DFT results

crystal & space group & method & result \\
\hline
Sr8As3P2 & #65 & r²SCAN+rVV10 & minimum Sr–P interatomic distance 3.06 angstrom; minimum Sr–As interatomic distance 3.07 angstrom \\
Mg30MnCrO32 & P4/mmm & r²SCAN+U & Mn 3d electron count per atom (filled states) 5.2; mean energy of the filled manganese 3d states measured from the valence band edge -4.54 eV; Cr 3d electron count per atom (filled states) 4.5; mean energy of the filled chromium 3d states measured from the valence band edge -2.75 eV; O 2p electron count per atom (filled states) 5.5; mean energy of the filled oxygen 2p states measured from the valence band edge -5.72 eV \\